{"compound": "Zn4MgAs3Br", "space_group": "#186", "method": "r2SCAN", "ΔEf [eV atom⁻¹]": -0.39}
{"compound": "Cd2SbSe2I3", "space_group": "R3m", "method": "r2SCAN", "ΔEf [eV atom⁻¹]": -0.57}